Computed values

With DFT-PBE, we obtain for bcc Ru (remark: doubtful: the cell is unstable against strain in DFT) an elastic stiffness c11 of 46.93 GPa, an elastic stiffness c12 of 395.6 GPa and an elastic stiffness c44 of 174.2 GPa.
Calculations on Pt1 Ti1 in Pmma, No. 51 (at the lattice parameters of TiAu) with LAK yield a theoretical band gap of 0.0 eV.